Crystal  Symmetry  System  Functional  Remark  Result
HgZn2S2Se  P3m1  Au substituting for Hg, 1 in 4  PBEsol+D3(BJ)  doubtful  theoretical largest gap near E_F 0.287 eV
Fr3Cu3As2  R-3m  neutral Cu vacancy, 32-atom cell  r2SCAN  -  theoretical largest gap near E_F 1.059 eV; theoretical HOMO-LUMO gap 0.000 eV
Zn3CdS3Te  R3m, rhombohedral  neutral interstitial Zn (Zn_i), 32-site supercell  evGW0@r2SCAN  -  theoretical largest gap near E_F 2.735 eV; theoretical HOMO-LUMO gap 2.735 eV
Zn5Mg3S5Se3  Pm, monoclinic  In at the Zn position (In_Zn) (site 4 of 5), on 1 of 10 sublattice sites  r2SCAN  -  theoretical largest gap near E_F 1.728 eV; theoretical HOMO-LUMO gap 0.000 eV